DFT results

When the V$_{F}$ defect in tetragonal FLaO is calculated with r²SCAN with HSE06 band edges (remark: further charges may be stable), the charge-state transition level (0/+) referenced to the VBM is 4.20 eV, the charge-state transition level (0/+) under the CBM is 2.16 eV, the charge-state transition level (−/0) referenced to the VBM is 5.33 eV and the charge-state transition level (−/0) under the CBM is 1.03 eV.
When the V$_{Hf}$ defect in ferroelectric orthorhombic HfO$_2$ is calculated with hybrid DFT (HSE06) (remark: the host may rearrange around v_Hf(-1); v_Hf can rearrange into a lower defect), the charge-state transition level (2−/−) referenced to the VBM is 1.88 eV and the charge-state transition level (2−/−) under the CBM is 4.20 eV.
When the Si$_{Sc}$ defect in BaO$_{10}$Sc$_2$Si$_3$ [P2$_1$/m, monoclinic] is calculated with r²SCAN with HSE06 band edges (remark: further charges may be stable), the charge-state transition level (−/+) referenced to the VBM is 4.72 eV and the charge-state transition level (−/+) under the CBM is 2.12 eV.
We ran hybrid DFT (HSE06) on F on S's site in Bi3GaS6 [Cmc21] (site 8b at 0.16 0.03 0.29) and found that its charge-state transition level (−/+) referenced to the VBM is 1.66 eV and its charge-state transition level (−/+) under the CBM is 0.48 eV.